Simulation summary

o-HfO2 (Pca21), Mg–Ta defect pair (Mg_Hf–Ta_Hf), charge 0, spin 1/2, about C1 symmetry, nucleus: O with 3 Hf at 2.05 to 2.15 Å, 2.76 Å from the atom with the most spin by PBEsol on HSE06 geometries (remark: this charge is never the stable one; the electron may be partly the host's own) -> isotropic ¹⁷O hyperfine coupling a -3.81 MHz, axial ¹⁷O hyperfine coupling b (A∥ = a + 2b) -4.84 MHz, quadrupole coupling eQVzz/h of ¹⁷O 2.03 MHz, net spin on the atom (in its Voronoi cell) 0.029 electrons